Computed values

| formula | symmetry | case | method | remark | base-10 logarithm of the diffusivity D (m²/s) at 100 °C | base-10 logarithm of the diffusivity D (m²/s) at 400 °C | base-10 logarithm of the diffusivity D (m²/s) at 800 °C | diffusion E_a (local Arrhenius slope, 400 °C) [eV] | log10 of the diffusion pre-exponential factor D_0 (m²/s) at 400 °C |
|---|---|---|---|---|---|---|---|---|---|
| trigonal Al3Ni2 | P-3m1 | He_i diffusion, in the fastest direction, within the (001) plane | r²SCAN + harmonic transition-state theory | not checked against measurements | -37.3 | -22.9 | -16.2 | 2.40 | -5.0 |
| hexagonal vanadium disilicide | P6_222 | N_i diffusion, in the slowest direction, along [001] | RPBE + harmonic transition-state theory on rescaled r²SCAN geometries and vibrations | not checked against measurements | -18.1 | -12.6 | -10.1 | 0.91 | -5.8 |